Within DFT-r2SCAN, the (001) surface of Sr2NiReO6 (space group I4/m) (ending in Sr2O2 over NiReO4) is found to have a workfunction of 2.15 eV. The (100) surface of YbRh2 (space group Fd-3m) (ending in half a plane of Rh over Yb) was studied in DFT-r2SCAN, where its workfunction equals 3.75 eV. the (0 0 1) Rh2TeO6 surface (space group P42/mnm) (a half layer of TeO2 termination above RhO2) was studied in DFT-r2SCAN, where its workfunction equals 5.48 eV. Within DFT-r2SCAN, the (0001) surface of Sc8Se (space group P-62m) (ending in 5 Sc over Sc3Se) is found to have a workfunction of 3.15 eV. Within DFT-r2SCAN, the (0 0 1) Zr4CuO2 surface (space group Cmcm) (O termination above Zr) is found to have a workfunction of 2.91 eV. The (0001) surface of CaRh3B2 (space group P6/mmm) (ending in half a plane of CaB2 over 3 Rh) was studied in DFT-r2SCAN, where its workfunction equals 3.21 eV. the (1 1 0) PrSn2 surface (space group Cmmm) (Sn termination above Pr) was studied in DFT-r2SCAN, where its workfunction equals 3.89 eV. the (1 0 0) Ca5Pt4Au surface (space group P4/mmm) (Pt4Au termination above 5 Ca) was studied in DFT-r2SCAN, where its workfunction equals 5.00 eV.